Computed values

Mo (Im-3m), randomly placed Zr atoms on Mo sites, 3.0 per 100 lattice sites
functional: DFT-PBEsol
typical Zr–Zr NN distance: 5.34 Å
typical shortest Zr–Mo distance for each Zr atom: 2.75 Å
typical Mo–Mo NN distance: 2.69 Å